DFT results

Crystal & Symmetry & Functional & Remark & net spin moment [μ_B/atom] \\
\hline
CuHf & No. 221 & HSE06 & doubtful & 0.3 \\
AlMnNaO4 & No. 180 & r²SCAN & - & 0.4 \\